Calculated properties

crystal	method	remark	energy of the substitutional Te above the most stable state of Te there [eV]	energy of the pair of substitutional Te and a vacancy on Ag sites above the most stable state of Te there [eV]	energy of the Te interstitial or interstitialcy above the most stable state of Te there [eV]
Te diffusion along the Σ5 (210)[001] symmetric tilt grain boundary in fcc Ag	DFT (r2SCAN)	this method missed its lab check	0.00	0.18	0.18